Simulation summary

Q: What does r2SCAN + SOC give for AuGd₄LiO₈ (Cmmm, No. 65)?
A: The magnetic anisotropy constant K is 0.0006 MJ/m³ and the magnetic anisotropy energy (MAE) is 0.0002 meV per magnetic atom.

Task: estimate the r2SCAN + SOC result for Co₃Ta₂Zn₂ (R3̄m, No. 166).
Answer: magnetic anisotropy constant K 1.57 MJ/m³ and magnetic anisotropy energy (MAE) 0.96 meV per magnetic atom

Task: estimate the r2SCAN + SOC result for HfMnAs (Pnma).
Answer: magnetic anisotropy constant K 0.84 MJ/m³ and magnetic anisotropy energy (MAE) 0.25 meV per magnetic atom

Task: estimate the r2SCAN + SOC result for V6GaSn (Amm2).
Answer: magnetic anisotropy constant K 0.019 MJ/m³ and magnetic anisotropy energy (MAE) 0.0035 meV per magnetic atom

Q: What does r2SCAN + SOC give for NiAs-type PV (P6₃/mmc, No. 194)?
A: The magnetic anisotropy constant K is 0.022 MJ/m³ and the magnetic anisotropy energy (MAE) is 0.0039 meV per magnetic atom.

Task: estimate the r2SCAN + SOC result for Al₂S₄V (C2/m, No. 12).
Answer: magnetic anisotropy constant K 0.0079 MJ/m³ and magnetic anisotropy energy (MAE) 0.0059 meV per magnetic atom

Task: estimate the r2SCAN + SOC result for mu-Fe₆Ta₇.
Answer: magnetic anisotropy constant K 0.82 MJ/m³ and magnetic anisotropy energy (MAE) 0.17 meV per magnetic atom

Task: estimate the r2SCAN + SOC result for Cu₂Mn₂Pd₇ (Imm2, No. 44).
Answer: magnetic anisotropy constant K 0.21 MJ/m³ and magnetic anisotropy energy (MAE) 0.11 meV per magnetic atom